Within HSE06+D3(BJ), monoclinic PtSe6SnTi [Cm] is found to have an E_form of -0.70 eV atom⁻¹.
Within DFT-HSE06, SrPtCuZn [R3m] is found to have an average volume per atom of 21.9 Å³ per atom.
Within MS-B86bl, orthorhombic O8Sn3Ti [Immm] is found to have a calculated bandgap of 2.17 eV.
Within DFT-HSE06, tetragonal Ga2S4Sb [I4/m] (+2.4% biaxial strain in the (001) plane, other dimensions held) (remark: doubtful: a missing or small moment may come from starting with too little spin, or none) is found to have an average DOS within approximately ±0.2 eV of the Fermi level of 0.694 states/eV per atom.